rhombohedral VIn<sub>2</sub>MgO<sub>6</sub> (R3, no. 146)
functional: PBEsol+DMFT
largest persistent d-electron local moment in the paramagnet: 0.984 Bohr magnetons
maximum equal-time d-shell moment: 1.512 Bohr magnetons

YHfCo4 (F-43m)
functional: PBEsol+DMFT
largest persistent d-electron local moment in the paramagnet: 0.320 Bohr magnetons
maximum equal-time d-shell moment: 1.498 Bohr magnetons